Computed values

At the r2SCAN meta-GGA level, hexagonal MgZnGe in P63/mmc shows a calculated electronic band gap of 0.00 eV. At the DFT (PBEsol) level, MnCo7 in Fm-3m (+1% biaxial strain in the (001) plane) shows a volume of 10.5 Å^3/atom. According to r2SCAN meta-GGA, orthorhombic Ti8SnGeN4O2 in Imm2 (-2.4% biaxial strain in the (001) plane) has a longest O–X distance (X = first-shell neighbor) of 2.261 Å and a lattice strain perpendicular to the (001) planes of 1.861 %. According to MACE-MPA-0 (machine-learned potential), trigonal InGaBi2 in P3m1 has a lowest zone-center optical phonon frequency (negative if imaginary) of 28.78 cm⁻¹. According to HSE06 hybrid DFT, monoclinic Sc6Bi2SbS3 in C2/m (on the lattice of Sc6Bi2SbSe3) has a calculated electronic band gap of 0.00 eV. According to PET-OMat-S (machine-learned potential), CeNiAs2 in P4/nmm has a polycrystalline shear modulus in the Voigt-Reuss-Hill approximation of 51.97 GPa, a modulus of elasticity (Hill average) of 131.8 GPa, a C11 of 165.5 GPa, a C12 of 47.85 GPa, a C13 of 77.90 GPa and a C33 of 117.8 GPa. At the r2SCAN meta-GGA level, monoclinic Ti3Nb2C4 in C2/m (-1.2% biaxial strain in the (010) plane) shows a volume of 11.5 Å^3/atom. At the r²SCAN+SOC level, RePd5 in Cmmm (+2.4% biaxial strain in the (001) plane) shows a volume of 15.0 Å^3/atom. At the r2SCAN meta-GGA level, rhombohedral Ca2Al3GaB4O14 in R3 shows a volume of 13.3 Å^3/atom. At the DFT (PBEsol) level, trigonal Pb5HgSeTe5 in P3m1 shows a formation energy per atom of -0.32 eV/atom. According to SevenNet-0 (machine-learned potential), orthorhombic KNaTa2O6 in Amm2 (+1.5% biaxial strain in the (100) plane) has an energy relative to the unstrained structure of 4.421 meV per atom and an average in-plane normal stress (+ tensile, − compressive) of 3.509 GPa. According to optPBE-vdW, MoTe2 in P21/m has an electronic DOS in a window of about ±0.4 eV centered on the Fermi energy of 0.363 states/eV per atom. At the HSE06 hybrid DFT level, monoclinic Pb2CdSn3S6 in C2/m (-2% uniaxial strain along [100]) shows a calculated electronic band gap of 0.50 eV. At the r2SCAN meta-GGA level, rhombohedral Ir3In4 in R-3m shows a volume of 18.5 Å^3/atom. At the BEEF-vdW level, orthorhombic MgAl2Se4 in Ima2 (Ima2 order) shows a formation energy per atom of -0.96 eV/atom. At the DFT (PBEsol) level, rhombohedral EuPtAl2 in R-3m (remark: without LO-TO splitting) shows a highest optical phonon frequency at Γ of 348 cm⁻¹. According to DFT (PBEsol), HoTeH in P-6m2 (remark: not the ground state) has an electronic DOS in a window of about ±0.2 eV centered on the Fermi energy of 2.329 states/eV per atom, an average Fermi velocity of 0.493 10⁵ m/s, a spin polarization P close to the Fermi level of -91.44 % and a highest spin moment of any atom of 3.706 Bohr magnetons. At the sX-LDA level, C4H6I2N2Zn in Cmcm (at 2 GPa) shows a calculated smallest direct gap of 4.522 eV. According to DFT (PBEsol), monoclinic cadmium aluminate in P21/m (-2% biaxial strain in the (001) plane) has a hole effective mass (harmonic mean over directions) of 0.904 m0, an energy relative to the unstrained structure of 12.37 meV per atom and an average in-plane normal stress (+ tensile, − compressive) of -7.910 GPa. At the HSE06 hybrid DFT level, trigonal cadmium hexafluorozirconate in P-31c shows a cell length a of 5.595 Å, a c of 10.22 Å, a mass density of 3.809 g/cm³, a mean nearest-neighbour (NN) spacing of 2.042 Å, a shortest bond length from Cd to its first coordination sphere of 2.244 Å and a longest Cd–X distance (X = first-shell neighbor) of 2.244 Å. At the WC level, AlB2-type molybdenum diboride shows an electronic DOS in a window of about ±0.2 eV centered on the Fermi energy of 0.489 states/eV per atom and an average Fermi velocity of 6.460 10⁵ m/s. According to r²SCAN+D3(BJ), monoclinic C2H6Cu in P21/c has an electronic DOS in a window of about ±0.4 eV centered on the Fermi energy of 0.087 states/eV per atom. At the r2SCAN meta-GGA level, orthorhombic Mn2FePd6 in Fmmm (+1.5% shear strain between [100] and [010]) (remark: not the ground state) shows a net magnetic moment μ of 1.48 μ_B/atom. At the HSE06 hybrid DFT level, trigonal LaRh2O6 in P-31m (+1.2% biaxial strain in the (10-10) plane) shows a net magnetic moment μ of 0.33 μ_B/atom. At the r²SCANh level, monoclinic Cs4MgCdSn2 in Cm shows a calculated electronic band gap of 0.85 eV. At the SCAN level, orthorhombic Cd3SnS3Te in Amm2 (remark: doubtful: it includes the strain energy of another functional's geometry) shows a formation energy per atom of -0.47 eV/atom. At the SCAN level, monoclinic CsSbH in C2/m shows an electron band mass of 0.50 m0. At the DFT (PBEsol) level, rhombohedral SmMgPO in R-3m shows an electronic DOS in a window of about ±0.2 eV centered on the Fermi energy of 2.056 states/eV per atom, a spin polarization P close to the Fermi level of 99.30 % and a highest spin moment of any atom of 5.111 Bohr magnetons. According to r²SCAN+D3(BJ), tetragonal Ga5H9 in I4mm (at 0.5 GPa) has a median photon energy hν for optical transitions of 5.477 eV. According to r2SCAN meta-GGA, cubic Pb2CrWO6 in Fm-3m (+0.8% uniaxial strain along [110]) has a volume of 12.4 Å^3/atom. At the r²SCAN+rVV10 level, triclinic C16H11IO in P1 shows a formation energy per atom of -0.07 eV/atom. At the r²SCAN+D3(BJ)-ATM level, La2LuSn2 in Immm shows a volume of 31.3 Å^3/atom.